Calculated properties

crystal, space group, theory, net magnetization [μB/atom]
CrVTe4, P2/m, DFT (LDA), 0.58
Ti2NbVO8, Cmm2, rev-vdW-DF2, 0.17